Calculations on the reaction H(surface) + HCl(g) → Cl(surface) + H2(g) on Si(100)(2×1)-H (one H atop each dimer atom) with 0.8 Cl per nm² substituted for H (1.18 nm² cell) with rev-vdW-DF2//r2SCAN+rVV10 (remark: r2SCAN+rVV10 missed its lab check on metals) yield a mean reaction energy (from zero up to this coverage) of -0.85 eV.

With RPBE//r2SCAN+rVV10, we obtain for the reaction O(surface) + 2 HF(g) → 2 F(surface) + H2O(g) on F-substituted a-HfO₂ (initially bare, 10.0 O nm⁻² replaced, 2 F for each) (1.20 nm² cell) (remark: not checked against measurements; a rebuilt layer, which a real surface needn't reach; one patch of a glass that a learned potential made; the slab may be too thin) a mean reaction energy (from zero up to this coverage) of -1.28 eV and a mean reaction energy (from 7.5 per nm² up to this coverage) of -0.87 eV.